Compound & System & Theory & Remark & Work function change upon coating [eV] \\
\hline
(100) face of bare copper & ordered monolayer of the carboxylic acid C9H18O2 (R-COOH → RCOO* + ½ H2, R = octyl), 4.51 molecules/nm², 2 per cell & optB88-vdW on rev-vdW-DF2 geometries & this kind of calculation missed its lab check; such changes were mostly too negative; noisy by about 0.05 eV & -0.93 \\